Simulation summary

Rb<sub>2</sub>NpCl<sub>4</sub>F<sub>2</sub> (C2/m) by r2SCAN+U → chlorine 3p occupation number per atom 5.5, centre of gravity of the occupied Cl 3p states with respect to the top of the valence band -1.66 eV, fluorine 2p occupation number per atom 5.5, centre of gravity of the occupied F 2p states with respect to the top of the valence band -3.64 eV